Computed values

We ran hybrid DFT (HSE06) on Ta3O8 in Pmma (ε_[010] = -1.5%, uniaxial) and found that its calculated band-gap energy is 0.00 eV.